Ga₂O₃(100) (C2/m) with a HoTe(100) (Fm-3m) overlayer by r²SCAN+rVV10 → shortest distance across 3.02 Å, interface dipole -0.517 eV
SrWO₄(001) (I4₁/a) with a ZrGe₂(010) (Cmcm) overlayer by r²SCAN+rVV10 → shortest distance across 2.08 Å, interface dipole 0.119 eV
BaMg₂As₂(0001) (P-3m1) with a Co₂MnGe(111) (Fm-3m) overlayer by r²SCAN+rVV10 → shortest distance across 2.35 Å, interface dipole 0.968 eV
Cmcm ZrSi2(010) on R3m GeTe(11-20) by r²SCAN+rVV10 → shortest distance across 2.44 Å, interface dipole -1.04 eV
SrMg₂Bi₂(0001) (P-3m1) with a Ta(111) (Im-3m) overlayer by r²SCAN+rVV10 → shortest distance across 2.82 Å, interface dipole 1.04 eV
SiO₂(101) (P4₁2₁2) with a Ti₂O(0001) (P-3m1) overlayer by r²SCAN+rVV10 → shortest distance across 2.08 Å, interface dipole -1.16 eV
P-3m1 SiTe2(10-10) on P63mc AlN(10-10) by r²SCAN+rVV10 → shortest distance across 1.74 Å, interface dipole 0.393 eV
P-4m2 AlInP2(100) [zincblende (110)] on Fd-3m Si(100) by r²SCAN+rVV10 → shortest distance across 2.20 Å